First-principles data

Calculations on Ba3Au3In6Si2Ge (Fmm2) with WC (remark: doubtful: it includes the strain energy of another functional's geometry) yield an energy of mixing from BaAuIn2Ge and BaAuIn2Si in the I4mm structure of 0.090 meV/atom.